formula, symmetry, case, method, remark, formation energy [eV per atom], lab value
tetragonal cadmium copper oxide (CdCuO2), No. 123, -, revTPSS, doubtful: it includes the strain energy of another functional's geometry, -0.57, -
tetragonal lanthanum tantalate, No. 115, -, DFT-LDA, doubtful: it includes the strain energy of another functional's geometry, -3.26, -
tetragonal lead titanium oxide (Pb3Ti2O7), No. 139, -, SevenNet-l3i5 (machine-learned potential), -, -2.06, -
tetragonal barium cobalt molybdenum oxide (Ba2CoMoO6), No. 123, -, PW91, doubtful: it includes the strain energy of another functional's geometry, -2.29, -
monoclinic tantalum vanadium oxide (TaVO5), No. 6, -, GGA-PBE, -, -2.52, -
trigonal SnPtSSe3, No. 156, -, r2SCAN+D3(BJ), -, -0.47, -
tetragonal ZrSi5N8, No. 82, -, PET-MAD-S 1.6 (machine-learned potential), -, -1.16, -
Mo2S2SeTe, P3m1, -, vdW-DF, -, -0.62, -
tetragonal KLi3H8N4, No. 82, -, vdW-DF-C09, doubtful: it includes the strain energy of another functional's geometry, -0.61, -
cubic intermetallic ZnAl, No. 221, -, GGA-PBEsol, -, 0.13, -
rhombohedral NaLiTaNbO6, No. 146, -, DFT-LDA, doubtful: it includes the strain energy of another functional's geometry, -2.97, -
orthorhombic W3MoS6Se2, No. 44, -, MS2, doubtful: it includes the strain energy of another functional's geometry, -0.76, -
orthorhombic GaAlPSb, No. 25, -, PBE+D3(BJ), doubtful: it includes the strain energy of another functional's geometry, -0.22, -
rhombohedral intermetallic CaPd2ZrSn2, No. 160, -, SevenNet-l3i5 (machine-learned potential), -, -0.77, -
GaAl3O6, R-3, R-3 order with 12% unlike pairs, PW91, doubtful: it includes the strain energy of another functional's geometry, -2.73, -
orthorhombic tantalum niobium carbide (Ta2NbC3), No. 46, -, MACE-MPA-0 (machine-learned potential), -, -0.09, -
trigonal PbZrNSb, No. 156, -, GGA-PBEsol, -, -0.59, -
ferroelectric orthorhombic hafnium oxide, -, -, r²SCAN, -, -3.78, HfO2 (phase not stated): formation enthalpy -1140 kJ/mol (298 K)
tetragonal CeAsS, No. 129, -, r²SCAN, doubtful: it includes the strain energy of another functional's geometry, -1.78, -
orthorhombic ZrTi3Si2Ge2, No. 25, -, BLYP, -, -0.31, -
orthorhombic intermetallic NiAuSn8, No. 21, -, r²SCAN, -, -0.01, -
orthorhombic calcium barium titanium oxide (CaBaTi2O6), No. 25, -, MACE-MPA-0 (machine-learned potential), doubtful: it relaxed to a cell whose proportions differ from the given one's by over 8%, -3.24, -
monoclinic aluminum gallium arsenide (AlGa3As4), No. 8, -, DFT-LDA, -, -0.34, -
orthorhombic Ge5S2Se3, No. 71, -, optB86b-vdW, doubtful: it includes the strain energy of another functional's geometry, -0.32, -